DFT results

a (120)-oriented orthorhombic perovskite BaHfS₃ surface was studied in r2SCAN+rVV10, where its γ_surf equals 0.8 J m-2.
Within r²SCAN, a (310)-oriented Hg₂BeTe₃ surface (space group Cmc2₁) is found to have a γ_surf of 0.2 J m-2.
a (110)-oriented CdSiN₂ surface (space group I-42d) was studied in r²SCAN, where its γ_surf equals 2.0 J m-2.
Within r²SCAN, a (110)-oriented Cu₂BeSnTe₄ surface (space group I-4) (remark: may be polar) is found to have a γ_surf of 0.4 J m-2.
a (10-12)-oriented RaSc(BO₃)F₂ surface (space group P-62c) was studied in r²SCAN (remark: perhaps lowered by a distortion), where its γ_surf equals 0.7 J m-2.
a (10-10)-oriented Zr₂TlC MAX phase surface was studied in r²SCAN, where its γ_surf equals 1.7 J m-2.
Within r2SCAN+rVV10, a (11-23)-oriented Rb₃Ga₂As₂ surface (space group R-3m) is found to have a γ_surf of 0.1 J m-2.
Within r²SCAN, the (11-20) surface of Hf6NiSb2 (space group P-62m) (no spin) is found to have a γ_surf of 1.8 J m-2.